Calculated properties

We ran PBEsol+DMFT on the (111) surface of La2NiGa6 [Fm-3m] (10.2 Å film) and found that its largest long-lived d-shell local moment in the paramagnetic state is 0.058 μB, its largest instantaneous d-shell moment m_inst is 0.994 μB and its effective mass enhancement is 1.054. We ran r2SCAN+D3(BJ)-ATM on Va_Se× in Pd8Zn2Se [#123] (vs. pure elements, 44 atoms/cell) and found that its defect formation enthalpy ΔH_f is 2.7 eV. When honeycomb Li2IrO3(010) (film thickness 12.6 Å) is calculated with PBEsol, the specific surface energy is 2.5 J m-2. When a sheet of Sn2S3Te is calculated with TM, the VBM depth below vacuum is 6.0 eV. We ran PET-OMat-S (machine-learned potential) on CrPt5 [#8] and found that its θ_D from the mean sound velocity is 243.2 K. When Sn2TeS6 [#162] is calculated with PET-OMat-S+D3(BJ) (machine-learned potential), the ΔH_f is -0.4 eV per atom. We ran PBEsol on UGe3(111) [#221] (film thickness 4.8 Å) and found that its workfunction is 4.1 eV. We ran HSE06 on Fe_Pt in Li2PtH6 [#225] (substitution level 1/8) (remark: doubtful: it includes the strain energy of another functional's geometry) and found that its substitution energy is 3.6 eV. When CdSiN2 [#122] is calculated with HSE06, the theoretical band gap E_g is 3.0 eV. We ran PET-OMat-S (machine-learned potential) on Ba2CdSb2 [#72] and found that its bulk modulus B_0 is 30 GPa. When the (11-20) surface of Zr3N2 [R3m] (6.4 Å film) is calculated with HSE06, the theoretical band gap E_g is 0.0 eV. When BaSrCu3O5 [#38] is calculated with r²SCAN, the density ρ is 5.825 g/cc, the average nearest-neighbour interatomic distance is 2.060 Å, the a-axis length is 3.664 Å, the b-axis length is 3.963 Å, the lattice parameter c is 19.46 Å and the avg. distance from Sr to its 8 NNs is 2.676 Å.